formula & symmetry & system & theory & remark & result & experimental value \\
\hline
Sb$_4$S$_3$Te$_3$ & Cm, No. 8 & - & r2SCAN+D4 & doubtful: it includes the strain energy of another functional's geometry & formation energy -0.16 eV/atom & - \\
zirconium ditelluride & P$\bar{3}$m1, No. 164 & 2D sheet, 3-layer & r2SCAN+D3(BJ)+SOC & - & E$_{vac}$ − E$_F$ 4.94 eV & - \\
RbKBa3Sr3 & Pm & - & r²SCAN & - & calculated bandgap 0.00 eV & - \\
SnGePI & Pmn21 & - & SevenNet-l3i5 (machine-learned potential) & doubtful: it includes the strain energy of another functional's geometry & formation energy -0.17 eV/atom & - \\
PtSeTe & Cm, No. 8 & Br-for-Se substitution (Br$_{Se}$) (site 2 of 3), site fraction 1/9 & rev-vdW-DF2 & doubtful: it includes the strain energy of another functional's geometry & energy of substitution 0.22 eV & - \\
HfTiNbN$_3$ (hafnium titanium niobium nitride) & Imm2, No. 44 & (010) surface, 6.5 Å thin film & PBE & - & density of states N(E) averaged over approximately E$_F$ ± 0.2 eV 0.352 states/eV per atom & - \\
stishovite (silicon dioxide) & - & (100) surface, 6.3 Å thin film & RPBE+D3 & doubtful: it includes the strain energy of another functional's geometry & E$_{surf}$ 1.29 J/m^2 & SiO2 (amorphous): mean surface energy = 0.259 J/m² (296 K, surface in air, HF solution calorimetry) \\
Al7P2As5 & R3m & Hg substituting for Al (site 7 of 7), 1 in 28 & r²SCAN & doubtful: the moment doesn't fit the electron count, so bands are partly filled on this k-mesh & total spin magnetic moment of the cell 0.556 μB; maximum spin magnetic moment on a single atom 0.073 μB & - \\
Zr$_3$C$_2$ (zirconium carbide) & R$\bar{3}$c, No. 167 & (0001) surface, 8.0 Å thin film & r²SCAN & - & density of states N(E) averaged over approximately E$_F$ ± 0.4 eV 0.844 states/eV per atom & - \\
NbP & P-6m2 & (11-20) surface, 10.0 Å film & PBEsol & - & density of states N(E) averaged over approximately E$_F$ ± 0.2 eV 0.561 states/eV per atom & - \\
intermetallic MnFePtCo & P4mm, No. 99 & - & PBEsol & - & atomic volume 12.7 Å³ per atom & - \\
yttrium sesquichloride & C2/m, No. 12 & (010) surface, 7.7 Å thin film & PBE & - & E$_{vac}$ − E$_{CBM}$ 2.74 eV & - \\
TiTaC2 & R-3m & (10-10) surface, 5.4 Å film & PBE & - & E$_{vac}$ − E$_F$ 4.21 eV & - \\
Re$_4$Y$_2$SiGeC$_2$ & Amm2, No. 38 & - & PW91 & - & formation energy -0.40 eV/atom & - \\
Ta2CSe & Imm2 & (010) surface, 9.7 Å film & PBEsol & - & E$_{vac}$ − E$_F$ 4.58 eV & - \\
MgZnSe$_2$ (magnesium zinc selenide) & P6$_3$mc, No. 186 & - & AM05 & - & atomic volume 25.2 Å³ per atom & - \\
aluminum monoselenide & C2/m, No. 12 & 2D sheet, 3-layer & GLLB-SC & - & directional harmonic mean hole mass ⟨1/m$_h$*⟩⁻¹ 0.993 m_e & - \\
ZrTiN$_2$ (zirconium titanium nitride) & P4/mmm, No. 123 & (110) surface, 8.8 Å thin film & LDA & - & E$_{vac}$ − E$_F$ 2.79 eV & - \\
Al$_2$AsBi & R3m, No. 160 & (11$\bar{2}$0) surface, 8.4 Å thin film & r²SCAN & doubtful: it includes the strain energy of another functional's geometry & E$_{surf}$ 0.50 J/m^2 & - \\
zinc silicon nitride & R3m, No. 160 & - & PW91 & doubtful: it includes the strain energy of another functional's geometry & formation energy -0.44 eV/atom & - \\
BST50 & Cm, No. 8 & neutral vacant O site (Va$_{O}$) (site 2 of 4), 30-atom simulation cell, with respect to the elemental phases & MACE-MPA-0+D3(BJ) (machine-learned potential) & - & ΔE$_f$ 5.16 eV & - \\
Zn$_2$STe & R3m, No. 160 & (11$\bar{2}$0) surface, 4.0 Å thin film & WC & - & E$_{vac}$ − E$_{VBM}$ 5.72 eV & - \\
L12 MnNi3 & Pm-3m & (111) surface, 8.1 Å film & MACE-MPA-0 (machine-learned potential) & - & E$_{surf}$ 2.19 J/m^2 & - \\
ZnMg$_2$SSe$_2$ & I$\bar{4}$m2, No. 119 & As-for-Zn substitution (As$_{Zn}$), 11.1% As substitution & PBE & - & total spin magnetic moment of the cell 0.926 μB; maximum spin magnetic moment on a single atom 0.283 μB & - \\